Calculated properties

At the r2SCAN on r2SCAN+rVV10 geometries level, a free-standing (210) film of 5 cation layers cut from antipolar orthorhombic (Pbca) HfO2 (indexed on a 10.0 × 5.2 × 5.0 Å cell, bare) (remark: not checked against measurements) shows a surface energy (mean of both faces) of 1.9 J m-2, a ΔE_tot w.r.t. the bulk P21/c phase of 914.8 meV per cation, a relative energy of the parent bulk polymorph, referenced to bulk monoclinic P21/c of 44.1 meV per cation and a magnitude of the vacuum-level offset between the two faces of 0.09 eV.
According to r2SCAN on r2SCAN+rVV10 geometries, an unsupported (110) nanosheet comprising 4 cationic layers of orthorhombic Pca21-Hf0.5Zr0.5O2 (adsorbate-free, polar along c, Hf and Zr ordered in alternate layers) (remark: not checked against measurements) has a surface energy (mean of both faces) of 1.6 J m-2, a ΔE_tot w.r.t. the bulk P21/c phase of 1000.2 meV per cation, a relative energy of the parent bulk polymorph, referenced to bulk monoclinic P21/c of 55.3 meV per cation and a magnitude of the vacuum-level offset between the two faces of 0.00 eV.
According to r2SCAN+rVV10, an unsupported (101) nanosheet comprising 8 cationic layers of orthorhombic Pca21-ZrO2 (polar axis c, in-plane lattice relaxed, with areas as cut, with 1 × (OH⁻ added on the positive face and H⁺ added on the negative face) per 37 Å² cell) (remark: not checked against measurements) has a surface energy (mean of both faces, relative to the crystal and free H2O at 0 K) of 1.3 J m-2, an energy with respect to the bulk monoclinic (P21/c) phase and isolated H2O at 0 K of 416.4 meV per cation and a relative energy of the parent bulk polymorph, referenced to bulk monoclinic P21/c of 34.8 meV per cation.